First-principles data

AlCo₃Ti₂ (space group P4/mmm), -2.25% equibiaxial strain in (001), other strain components zero by r2SCAN meta-GGA → net moment 0.35 μB/atom
Pt₂VS₆ (space group R-3), FM state by DFT-LDA → net moment 0.11 μB/atom
MnSrAs (space group P4/nmm), 4.5 GPa by PBEsol+SOC → net moment 0.65 μB/atom
AlFeOsTi (space group F-43m) by OFR2 → net moment 0.21 μB/atom
CrCo8 (space group I4/mmm), +2.4% uniaxial strain along [100] by DFT-LDA (remark: doubtful) → net moment 0.88 μB/atom
orthorhombic CuSrO₂, [010] axis strained uniaxially by +1% by DFT-LDA → net moment 0.00 μB/atom
CsTlRuBr6 (space group F-43m) by DFT (PBEsol) → net moment 0.22 μB/atom
NpS (space group Fm-3m) by OFR2 → net moment 1.89 μB/atom
NiGd₂SrO₅ (space group Immm) by BEEF-vdW → net moment 1.78 μB/atom
PdCrP (space group P-62m), spin-parallel state by OFR2 → net moment 1.04 μB/atom
Ni₃PtFe₃Mn (space group Imm2) by optPBE-vdW → net moment 1.52 μB/atom
Pd₂Ni₂Pt₄Zn (space group Imm2), with the lattice vectors of MgPt₄Ni₂Pd₂ by r2SCAN meta-GGA → net moment 0.32 μB/atom